Simulation summary

TiIn(110) slab (Pmma, orthorhombic), slab thickness = 10.2 Å | r2SCAN | mean distance to the closest neighbouring atom: 2.842 angstrom | slab thickness between the outermost nuclei: 9.112 angstrom | shortest nearest-neighbor distance: 2.786 angstrom
TaSi2C3(100) slab (I-4m2, tetragonal), slab thickness = 9.5 Å | PBEsol | vacuum work function: 4.25 eV